TiNbRh2Pt2Zn2 (C222)
functional: SevenNet-l3i5 (machine-learned potential)
bulk modulus K: 201 GPa

rhombohedral ZnCd₄Se₅ (R3m, no. 160)
functional: PBEsol
bulk modulus K: 54 GPa

cubic Ag₃NbSe₄ (P4̄3m, no. 215)
functional: PBEsol
bulk modulus K: 26 GPa

monoclinic V₁₀CrMo (C2/m, no. 12)
functional: MACE-MPA-0 (machine-learned potential)
bulk modulus K: 203 GPa

tetragonal NbZrN (P4/nmm, no. 129)
functional: PBEsol
bulk modulus K: 201 GPa

tetragonal BaMg₂Sb₂ (I4/mmm, no. 139)
functional: r2SCAN
bulk modulus K: 37 GPa

tetragonal Ba₂ZrS₂Te₂ (I4/mmm, no. 139)
functional: PBEsol
bulk modulus K: 50 GPa

triclinic CsZnInBr₅Cl (P1, no. 1)
functional: PBEsol
bulk modulus K: 16 GPa

Cs2ZrBrCl5 (Cm)
functional: PBEsol
bulk modulus K: 12 GPa

tetragonal LiSr₂CuO₄ (P4/mmm, no. 123)
functional: PBEsol
bulk modulus K: 101 GPa

rhombohedral Sc₂Cu₃Ga (R3̄m, no. 166)
functional: PET-OMat-S (machine-learned potential)
bulk modulus K: 98 GPa

CaWO4 (I41/a)
functional: PBEsol
bulk modulus K: 82 GPa
experimental value: bulk modulus = 78 GPa

TiNi5Sb (P4/mmm)
functional: PET-OMat-S (machine-learned potential)
bulk modulus K: 153 GPa

cubic LiYAuIn (F4̄3m, no. 216)
functional: MACE-MPA-0 (machine-learned potential)
bulk modulus K: 81 GPa

trigonal CaMg₂P₂ (P3̄m1, no. 164)
functional: r2SCAN
bulk modulus K: 62 GPa

LiAgZnBr4 (I-4)
functional: PBEsol
bulk modulus K: 15 GPa